DFT results

[PBEsol+D3(BJ)] GaSe, silicon substitutional on gallium (Si_Ga) in a sheet, 1 in 18 (remark: doubtful): vacuum work function = 3.72 eV